Computed values

Formula & Space group & Functional & Result \\
\hline
LiZrIrSi & F-43m & WC & hole effective mass mh* harmonically averaged over directions 0.666 m₀; Hill-averaged shear modulus GH 76.48 GPa; VRH-averaged elastic modulus E 199.2 GPa; C11 237.7 GPa; C12 133.6 GPa \\
Ba4Sn2Sb5 & P2/m, monoclinic & DFT-HSE06 & calculated E_gap 0.00 eV \\
HgAt2 & I-42d, tetragonal & DFT-PBEsol & C13 8.83 GPa; C33 15.32 GPa; C44 7.87 GPa; Poisson's ratio (Voigt–Reuss–Hill average) 0.283; polycrystalline longitudinal elastic wave velocity vl 1.475 km/s; transverse sound velocity vt of the polycrystalline aggregate 0.811 km/s \\
Ta2W3CrN6 & C2/m, monoclinic & DFT-PBEsol & cell volume per atom 9.9 Å3/atom \\